Computed values

Within GLLB-SC, MoSTe (Cm, monoclinic) is found to have a calculated band gap of 1.1 eV.

A 2D slab of gold(I) bromide (P4$_{2}$/ncm, tetragonal) (1-layer-thick film) was studied in HSE06@PBE, where its calculated band gap equals 2.9 eV.